Computed values

According to harmonic transition-state theory on RPBE//rev-vdW-DF2, the reaction of adsorbed SiCl with adsorbed H to give adsorbed HCl and adsorbed Si on the (111) surface of NiSi terminated by both Ni and Si has a log10 of the forward rate constant in s⁻¹ (200 °C, per site at unit coverages) of -4.9, a log10 of the forward rate constant in s⁻¹ (300 °C, per site at unit coverages) of -1.8, a log10 of the forward rate constant in s⁻¹ (400 °C, per site at unit coverages) of 0.4 and a log10 of the backward rate constant in s⁻¹ (300 °C, per site at unit coverages) of 10.0.
At the RPBE level, diffusion of the $\mathrm{Sn_{W}}$-$\mathrm{V_{W}}$ complex in W (path: the lowest for long-range travel) (remark: the same calculation in PBEsol missed its lab check) shows a lowest principal value of the saddle's elastic dipole less the ground state's orientation average (positive if it expands the crystal) of -2.8 eV, a middle principal value of the saddle's elastic dipole less the ground state's orientation average (positive if it expands the crystal) of 1.8 eV and a highest principal value of the saddle's elastic dipole less the ground state's orientation average (positive if it expands the crystal) of 6.3 eV.
At the r2SCAN+rVV10 level, initially bare amorphous InGaZnO4, after adsorbing 1.7 HCl per nm² (1.16 nm² cell) (remark: a rebuilt layer, which a real surface needn't reach; from a provisional projection; one patch of a glass that a learned potential made) shows a mean ICOHP of the intact back bonds to Ga, In before the modification (surface O bonded to 1 H of the added atoms) of -6.54 eV and a mean ICOHP of the intact back bonds to Ga, In after the modification (surface O bonded to 1 H of the added atoms) of -5.48 eV.
According to ωB97M-V/C-PCM//B3LYP-D4, the aqueous cleavage of the Si-O bond of Si(OH)3-OH by HF (1 further explicit water, etchant at 1 mol/L, associative path) (remark: this method missed its lab check) has a Gibbs energy of the reactant complex relative to the separated reactants (25 °C) of 22.6 kJ/mol, a Gibbs energy of the first transition state relative to the separated reactants (Si-F forms and 2 H transfers, 25 °C) of 86.9 kJ/mol, a Gibbs energy of the intermediate relative to the separated reactants (adduct, 25 °C) of 22.7 kJ/mol, a Gibbs energy of the second transition state relative to the separated reactants (Si-O breaks, 25 °C) of 22.3 kJ/mol and a Gibbs energy of the product complex relative to the separated reactants (25 °C) of -8.3 kJ/mol.
According to harmonic transition-state theory on RPBE//rev-vdW-DF2, HCN(ads) → CN(ads) + H(ads) on tetragonal MoSi$_{2}$(110) (Mo/Si termination) (remark: a much lower path may exist) has a log10 of the forward rate constant in s⁻¹ (200 °C) of -0.4, a log10 of the forward rate constant in s⁻¹ (300 °C) of 2.2, a log10 of the forward rate constant in s⁻¹ (400 °C) of 4.0, a log10 of the backward rate constant in s⁻¹ (300 °C, per site at unit coverages) of 8.2 and a log10 of the reaction probability per collision from the gas (300 °C) of -2.8.
According to PBEsol on r2SCAN+rVV10 geometries, a shorted capacitor of polar (Pca21) Hf0.5Zr0.5O2 (001) between W(110) electrodes (8 cation planes thick, ordered alloy, bcc W strained to fit the film, abrupt single-domain model, polarization counted from cubic fluorite, with 1/2 F added for each outermost cation at its top interface, polarized away from the top interface) (remark: the same calculation in HSE06 missed its lab check) has an electron barrier (interface that the polarization points away from) of 1.21 eV, an electron barrier (interface that the polarization points toward) of 1.62 eV, a hole barrier (interface that the polarization points away from) of 2.84 eV and a hole barrier (interface that the polarization points toward) of 2.43 eV.
At the r2SCAN meta-GGA level, an O vacancy near the interface of GeO2 on Ge(001) (1.9 Å into the amorphous GeO2 from interface 1, total charge 0, reaction: Ge-Ge + H2 → Ge-H + H-Ge) (remark: one path at one site in one model; not checked against measurements) shows a forward barrier of 2.22 eV, a reverse barrier of 1.74 eV and a reaction energy (final less initial state) of 0.49 eV.
At the r2SCAN+rVV10 level, V_Se in free-standing monolayer 1T-PtSe$_{2}$ shows a most stable charge with Fermi level in mid gap of 0.00 e.
At the RPBE on r2SCAN geometries level, vacancy-mediated migration of silicon in AlCTi$_{2}$ (space group No. 194) (substituting for Al, as a complex with a vacant Al site) (remark: the same calculation in r2SCAN missed its lab check) shows an activation energy of diffusion at a fixed vacancy concentration of 0.75 eV.
At the harmonic transition-state theory on RPBE//rev-vdW-DF2 level, the surface reaction HCHO* → HCO* + H* on the (111) face of iridium at an initial methylcyclopentadienyl (MeCp) coverage of 1.9 nm⁻² (lateral cell area: 1.61 nm²) (remark: any barrier to entering the layer is left out; the saddle is mainly another motion than the bond's breaking) shows a log10 of the reaction probability per collision from the gas (300 °C, if the layer doesn't block it) of -5.0.
According to RPBE, Sb solute atom at the [001] symmetric tilt Σ5 (210) grain boundary in face-centred cubic Cu (one solute per 0.86 nm² of boundary area) (remark: only its sign in r2SCAN was checked against measurements) has a Rice-Wang change in the work of separation per solute atom (negative if embrittling) (solute left where the cleavage finds it) of -1.13 eV.
According to DFT-LDA, ZB AlN containing 16.7% beryllium and 16.7% hafnium (cation basis) (σ = 0, single SQS configuration, Al$_{32}$Be$_{8}$Hf$_{8}$N$_{48}$) (remark: not checked against measurements) has a lattice constant a of 4.374 Å.
According to detailed balance with unit sticking on rev-vdW-DF2, SiCl$_{3}$F adspecies on the Si-terminated (011) surface of PtSi (cell axes b < a < c) (remark: this method missed its lab check on binding energies) has a log10 of the desorption rate constant in s⁻¹ (200 °C) of 12.7, a log10 of the desorption rate constant in s⁻¹ (300 °C) of 13.2 and a log10 of the desorption rate constant in s⁻¹ (400 °C) of 13.5.
According to B2GP-PLYP-D3(BJ)//ωB97X-D3(BJ), the appearance of H⁺ from gaseous TaH$_{2}$F$_{2}$ under electron impact (co-products: TaHF$_{2}$ + 2 e⁻) (remark: not checked against measurements; a ground state's spin is unsure) has a thermochemical threshold energy at 0 K of 16.57 eV.
At the a mean-field microkinetic model on r2SCAN+rVV10//rev-vdW-DF2 (worse than guessing on published processes) level, the thermal ALD cycle NiCl$_{2}$ → purge → SiH$_{2}$I$_{2}$ → purge for NiSi$_{2}$ on the Si-terminated (111) surface of NiSi$_{2}$ (doses: 10 Pa for 2 s then 100 Pa for 10 s, with 5 s purges) (remark: this model missed its lab check; growth from the precursor alone may be false; some by-products' volatility is assumed; saturation is unsure, as dense layers rebuild the surface; no growth of NiSi2; that may be false, as this functional puts deposition too far uphill; not yet steady) shows a net Ni growth per cycle (100 °C) of 0.028 atoms/nm², a net Si growth per cycle (100 °C) of 0.00 atoms/nm², a net Ni growth per cycle (200 °C) of 0.0082 atoms/nm², a net Si growth per cycle (200 °C) of 0.00 atoms/nm², a net Ni growth per cycle (300 °C) of 0.00 atoms/nm² and a net Si growth per cycle (300 °C) of 0.00 atoms/nm².
According to rev-vdW-DF2//r2SCAN+rVV10, a full inhibitor layer of tris(dimethylamino)(methyl)silane (bound by SiMe(NMe2)3 + H* → SiC5H15N2* + C2H7N) on amorphous HfO$_{2}$ with 6.7 OH/nm² (1.19 nm² surface unit cell, packing density 1.7 molecules/nm²) (remark: r2SCAN+rVV10 missed its lab check on layers' densities and losses; one patch of a glass that a learned potential made; this layer may not form) has a mean reaction energy per molecule of -1.27 eV and a reaction energy of putting back the most weakly held molecule of -1.26 eV.
According to r2SCAN with HSE06 band edges, substitutional fluorine in Si (remark: such peaks were too low in GaN) has an emission peak if radiative (electron capture at charge +1) of 0.53 eV.
At the LDA + Kubo-Greenwood on PBEsol geometries level, randomly placed Cu vacancies in AlCu (space group No. 12) (Cu-site fraction 6%, overall site fraction 3.0/100, no phonons, direction-averaged) (remark: not checked against measurements) shows a residual resistivity of 7.8 μΩ cm and a residual resistivity per defect concentration of 2.6 μΩ cm per % of sites.
At the r2SCAN ΔSCF on r2SCAN+rVV10 geometries level, a surface Ru atom (bonded to 9 Ru, and to N of the adsorbate; 0.4 Å above the adsorbate-free surface's top heavy atom) beside reacted NF3 (split into N (on Ru) and 3 × F (on Ru)) on clean Ru(0001) (adsorbate coverage of 0.99 per nm²) (remark: its lab check passed, but had no case like this; other products may be lower) shows a core-level Ru 3d5/2 binding energy (from the Fermi level, calibrated to one measured line) of 281.04 eV, a core-level Ru 3d5/2 binding-energy shift (relative to the substrate's own line) of 1.04 eV, an initial-state part of the Ru 3d5/2 shift (relative to the substrate's own line) of 0.69 eV and a final-state (screening) part of the Ru 3d5/2 shift (relative to the substrate's own line) of 0.35 eV.
According to r2SCAN+rVV10, the reaction Si-N + HCl → Si-Cl + H-N of one molecule with one Si-N bond in amorphous SiOCN network in which 11% of the atoms are hydrogen (simulation cell Si$_{40}$O$_{40}$N$_{18}$C$_{10}$H$_{14}$) (lowest value found among bonds of this type) (remark: barely checked against measurements; the glass is a bond-switching model; probably about 0.2 eV too low, to judge by coupled cluster on molecules; the attacked bond doesn't fully break) has a transition-state energy (relative to the free gas and the empty glass) of -0.48 eV.
According to scalar-relativistic LDA, a single gas-phase pair of neutral Cr and Nb atoms (lowest-lying state found, central collision (b = 0), energy in the centre-of-mass frame) (remark: not checked against measurements) has a distance of closest approach (at 1 eV) of 1.445 Å, a distance of closest approach (at 3 eV) of 1.408 Å, a distance of closest approach (at 10 eV) of 1.320 Å, a distance of closest approach (at 30 eV) of 1.183 Å, a distance of closest approach (at 100 eV) of 0.985 Å and a distance of closest approach (at 300 eV) of 0.793 Å.
According to r2SCAN ΔSCF, arsenic substituting for silicon next to an oxygen interstitial defect in 4H-CSi (4H polytype, charge -1, on the Si site with 4 C at 1.88 to 1.89 Å, atom: C with 3 Si at 1.84 to 1.97 Å, 1 As at 1.94 Å and 1 O at 2.35 Å, 1.9 Å from the defect) (remark: such values missed their lab check) has a core-level C 1s binding-energy shift (relative to the same site in the perfect crystal) of 0.00 eV, a core-level C 1s binding-energy shift (relative to the mean over C's sites in the perfect crystal) of -0.02 eV, an initial-state part of the C 1s shift (relative to the same site in the perfect crystal) of 0.19 eV and a final-state (screening) part of the C 1s shift (relative to the same site in the perfect crystal) of -0.19 eV.
According to HSE06 on r2SCAN geometries, an O atom (bonded to 1 In and 3 Zn; 2.99 Å from the defect) at an O vacancy holding one H (charge -1; as H on metal; the missing O was bonded to 1 In, 1 Ga and 1 Zn; nearest metals Zn at 1.9 Å, In at 2.2 Å, Ga at 2.4 Å, Ga at 3.0 Å and Ga at 3.4 Å) in amorphous In-Ga-Zn oxide (In:Ga:Zn = 2:1:1) (remark: such values missed their lab check; a learned potential made the glass; metals trap two of the electrons, and in HSE06 such forms are almost never as stable as charge +1; includes a lasting rearrangement of the glass) has a quadrupole coupling C_Q of ¹⁷O of -2.58 MHz.
At the B3LYP-D4/C-PCM with no outer waters level, the MnCl$_{3}$(OH)²⁻ ion in water solution (tetrahedral, sextet) shows a O-H bond length of the most positive H of 0.968 Å, a zero-point energy of 36.0 kJ/mol and a coordination number of Mn of 4.